First-principles data

yttrium telluride Y$_4$Te$_3$ (R$\bar{3}$m) | PET-OMAD-S (machine-learned potential) | c$_{44}$ 42.86 GPa | ν$_{VRH}$ 0.306 | polycrystalline longitudinal sound velocity 3.952 km s⁻¹ | polycrystalline transverse sound velocity 2.090 km s⁻¹ | Θ$_D$ (elastic) 225.7 K
potassium magnesium lead telluride K2MgPbTe4 (No. 121) | PET-OMAD-S (machine-learned potential) | c$_{44}$ 6.94 GPa | ν$_{VRH}$ 0.286 | polycrystalline longitudinal sound velocity 2.356 km s⁻¹ | polycrystalline transverse sound velocity 1.290 km s⁻¹ | Θ$_D$ (elastic) 133.2 K
In4NPAs2 (I-4) | PET-OMAD-S+D3(BJ) (machine-learned potential) | c$_{44}$ 43.63 GPa | ν$_{VRH}$ 0.316 | empirical Vickers hardness estimate 4.720 GPa | polycrystalline longitudinal sound velocity 4.445 km s⁻¹ | polycrystalline transverse sound velocity 2.305 km s⁻¹ | Θ$_D$ (elastic) 269.8 K
thorium arsenide Th$_3$As$_4$ (R$\bar{3}$m) | PET-OMat-S (machine-learned potential) | c$_{44}$ 39.55 GPa | ν$_{VRH}$ 0.406 | polycrystalline longitudinal sound velocity 3.170 km s⁻¹ | polycrystalline transverse sound velocity 1.258 km s⁻¹ | Θ$_D$ (elastic) 141.0 K
YGeTe (P4/nmm) | PET-MAD-S 1.6 (machine-learned potential) | c$_{44}$ 34.58 GPa | ν$_{VRH}$ 0.236 | polycrystalline longitudinal sound velocity 4.109 km s⁻¹ | polycrystalline transverse sound velocity 2.416 km s⁻¹ | Θ$_D$ (elastic) 270.7 K
thallium sodium copper selenide TlNaCu$_2$Se$_2$ (P$\bar{3}$m1) | PET-OMat-S (machine-learned potential) | c$_{44}$ 13.07 GPa | ν$_{VRH}$ 0.307 | polycrystalline longitudinal sound velocity 3.191 km s⁻¹ | polycrystalline transverse sound velocity 1.683 km s⁻¹ | Θ$_D$ (elastic) 198.8 K
In4PAsSb2 (P-4m2) | LDA | c$_{44}$ 31.56 GPa | ν$_{VRH}$ 0.304 | empirical Vickers hardness estimate 3.689 GPa | polycrystalline longitudinal sound velocity 3.928 km s⁻¹ | polycrystalline transverse sound velocity 2.086 km s⁻¹ | Θ$_D$ (elastic) 223.6 K
rubidium beryllium arsenide RbBe$_4$As$_3$ (P4/mmm) | PET-MAD-S 1.6 (machine-learned potential) | c$_{44}$ 30.99 GPa | ν$_{VRH}$ 0.197 | polycrystalline longitudinal sound velocity 5.036 km s⁻¹ | polycrystalline transverse sound velocity 3.095 km s⁻¹ | Θ$_D$ (elastic) 389.0 K
Zr$_2$Ta$_2$Cu intermetallic (I4/mmm) | PET-OMAD-S (machine-learned potential) | c$_{44}$ 54.47 GPa | ν$_{VRH}$ 0.359 | polycrystalline longitudinal sound velocity 4.047 km s⁻¹ | polycrystalline transverse sound velocity 1.900 km s⁻¹ | Θ$_D$ (elastic) 242.2 K
CsMg4As3 (P4/mmm) | MACE-MPA-0 (machine-learned potential) | c$_{44}$ 8.32 GPa | ν$_{VRH}$ 0.236 | polycrystalline longitudinal sound velocity 3.563 km s⁻¹ | polycrystalline transverse sound velocity 2.095 km s⁻¹ | Θ$_D$ (elastic) 228.5 K
CaCdAgIn intermetallic (F$\bar{4}$3m) | HSE06 | c$_{44}$ 31.41 GPa | ν$_{VRH}$ 0.334
Sr2CaSe3 (P-3m1) | PET-OMAD-S (machine-learned potential) | c$_{44}$ 36.85 GPa | ν$_{VRH}$ 0.241 | polycrystalline longitudinal sound velocity 4.338 km s⁻¹ | polycrystalline transverse sound velocity 2.533 km s⁻¹ | Θ$_D$ (elastic) 274.7 K